Simulation summary

## CuMgO2 (P21/m, monoclinic), N substitutional on O (site 4 of 4), with 12.5% nitrogen
HSE06 results
remark: doubtful: a missing or small moment may come from starting with too little spin, or none
computed widest band gap in the vicinity of the Fermi level: 0.533 eV
computed occupied-unoccupied gap: 0.000 eV
net spin magnetization integrated over the cell: 1 μ_B
largest atomic spin magnetic moment: 0.726 μ_B